| formula | symmetry | system | theory | remark | result |
|---|---|---|---|---|---|
| trigonal Pd₂Co₅Fe(112̄0) slab | P3m1 | d_slab = 5.1 Å | HSE06 | doubtful: the cells may be in different spin or electronic states, so their differences needn't come from the stated change | density of states within about 0.2 eV of the Fermi level 0.159 states/eV per atom; spin polarisation near the Fermi level 22.78 %; largest spin moment on one atom 3.350 μB |
| orthorhombic Pb₆Te₃Se₂S | Pmm2 | - | HSE06 | - | calculated band gap 0.81 eV |
| tin selenide (SnSe) | - | (110) slab, thickness ~8 Å, Te replacing the outermost Se atoms | HSE03 | - | calculated band gap 0.00 eV |
| monoclinic CdCu₂SiS₃Te | Cm | - | r²SCAN | - | lattice constant a 7.998 Å; lattice constant b 7.935 Å; lattice constant c 6.552 Å |